Calculated properties

Q: What does harmonic transition-state theory on r²SCAN+rVV10//rev-vdW-DF2 give for CH2OH* → CHOH* + H* on Ru/Si-terminated RuSi(110) with the CsCl structure (remark: the same calculation in rev-vdW-DF2 missed its lab check on barriers)?
A: The log10 of the forward rate constant in s⁻¹ (200 °C) is 6.6, the log10 of the forward rate constant in s⁻¹ (300 °C) is 7.7, the log10 of the forward rate constant in s⁻¹ (400 °C) is 8.6 and the log10 of the backward rate constant in s⁻¹ (300 °C, per site at unit coverages) is 7.1.

Q: What does harmonic transition-state theory on rev-vdW-DF2 give for the reaction OOH* → O2* + H* on Rh(111) (remark: this method missed its lab check on barriers; a bond is so stretched that an adsorbate may be little more than its pieces; the barrier may be far too high, as the path may not begin at the reactant's lowest pose; only an estimate, as no saddle converged)?
A: The log10 of the forward rate constant in s⁻¹ (200 °C) is 8.6, the log10 of the forward rate constant in s⁻¹ (300 °C) is 9.0 and the log10 of the forward rate constant in s⁻¹ (400 °C) is 9.3.

Q: What does harmonic transition-state theory on optB88-vdW//rev-vdW-DF2 give for AlHCl2* dissociation to AlHCl* + Cl* on the NiAl(110) surface exposing both Al and Ni (remark: the same calculation in rev-vdW-DF2 missed its lab check on barriers; no saddle was found on the path)?
A: The log10 of the forward rate constant in s⁻¹ (200 °C) is 8.0, the log10 of the forward rate constant in s⁻¹ (300 °C) is 9.0, the log10 of the forward rate constant in s⁻¹ (400 °C) is 9.7, the log10 of the backward rate constant in s⁻¹ (300 °C, per site at unit coverages) is 13.1 and the log10 of the reaction probability per collision from the gas (300 °C) is 0.0.

Q: What does harmonic transition-state theory on r²SCAN+rVV10//rev-vdW-DF2 give for the reaction cyclo[CH2CH2CH2CH2CH2]* → cyclo[CH2CH2CH2CH2CH]* + H* on Si-terminated TaSi2(10-12) (remark: the same calculation in rev-vdW-DF2 missed its lab check on barriers; the barrier may be too low, as DFT didn't follow the whole path)?
A: The log10 of the forward rate constant in s⁻¹ (200 °C) is 0.2, the log10 of the forward rate constant in s⁻¹ (300 °C) is 2.2, the log10 of the forward rate constant in s⁻¹ (400 °C) is 3.6, the log10 of the backward rate constant in s⁻¹ (300 °C, per site at unit coverages) is -0.4 and the log10 of the reaction probability per collision from the gas (300 °C) is -9.8.